compound & case & theory & remark & imaginary wavenumber along the path with the sheet held still [cm-1] \\
\hline
one Ne atom on free-standing monolayer 1H-WS2 with a vacancy of one W and three of its S neighbours (cut from the upper face) & at the saddle point for passage through the sheet & r²SCAN+rVV10 & the defect has reconstructed, with an atom moved to another site; within the noise & 19 \\